Compound, Space group, System, Theory, Remark, Surface formation energy [J m-2], experiment
tetragonal MgScZr (001) surface, P4/nmm, film thickness 13.4 Å, r2SCAN, -, 1.63, -
Al, R-3m, "(10-10) surface, 10.7 Å film", PBEsol, -, 1.06, "Al (fcc, Fm-3m): mean surface energy 1.169 J/m² (polycrystal, ultrasonic measurement)"
V2Pd, P4/nmm, "(100) surface, 7.4 Å film", LDA, doubtful: it includes the strain energy of another functional's geometry, 3.09, -
hexagonal Y3PtAl3Ge2 (10-10) surface, P-62m, film thickness 6.0 Å, LDA, doubtful: it includes the strain energy of another functional's geometry, 1.44, -
monoclinic V2IrTe6 (010) surface, C2/m, film thickness 7.9 Å, r2SCAN, doubtful, 0.73, -
rhombohedral PdNi7 (11-20) surface, R-3m, film thickness 6.3 Å, optPBE-vdW, doubtful: it includes the strain energy of another functional's geometry, 2.04, -
monoclinic Cd3SSe2 (010) surface, Cc, film thickness 12.7 Å, MACE-MPA-0 (machine-learned potential), -, 0.28, -
orthorhombic PtAu5Cu6 (001) surface, Immm, film thickness 5.9 Å, r2SCAN, -, 1.35, -
monoclinic W2Mo8Cr (100) surface, C2/m, film thickness 7.6 Å, HSE12, doubtful: it includes the strain energy of another functional's geometry, 4.10, -
rhombohedral Ga4AlP3As2 (11-20) surface, R3m, film thickness 3.9 Å, LDA, doubtful: it includes the strain energy of another functional's geometry, 0.74, -
rhombohedral CoPt2Al4 (0001) surface, R-3m, film thickness 20.3 Å, HSE06, doubtful: it includes the strain energy of another functional's geometry, 1.53, -
monoclinic La5Ag4 (010) surface, C2/m, film thickness 8.0 Å, rMS-RPBEl, doubtful: it includes the strain energy of another functional's geometry, 0.73, -
orthorhombic Ni4ZnO5 (001) surface, Immm, film thickness 14.6 Å, PET-OMat-S (machine-learned potential), not the ground state, 1.95, -
Hf6Al2N, Fm-3m, "(111) surface, 10.0 Å film", PBEsol, -, 2.04, -
tetragonal Au2AgIn (100) surface, I-4m2, film thickness 6.1 Å, HSE06, doubtful: it includes the strain energy of another functional's geometry, 0.89, -
tetragonal YIr2GaSi (100) surface, P4/nmm, film thickness 8.1 Å, r2SCAN, -, 1.79, -